formula & case & functional & remark & net GPC (Mo, 100 °C) [atoms/nm²] \\
\hline
thermal ALD of Mo on Mo(110) from Mo((CH3)3CN)2Cl2, then HI, then H2 & doses: 10 Pa for 2 s then 100 Pa for 10 s then 100 Pa for 10 s, with 5 s purges & a mean-field microkinetic model on r2SCAN+rVV10//rev-vdW-DF2 (worse than guessing on published processes) & this model missed its lab check; the model has no sink for the precursor's carbon, so any that stays limits growth; no growth of Mo, with solid C favoured; that may be false, as this functional puts deposition too far uphill & 0.00 \\